Computed values

Calculations on Ba2FeNbO6 (barium iron niobate) in No. 123 (initial space group P4/mmm) with r²SCAN yield a DOS within ~0.2 eV of EF of 0.148 states/eV per atom, a spin polarization near the Fermi level of -55.35 % and a highest spin moment of any atom of 4.001 Bohr magnetons.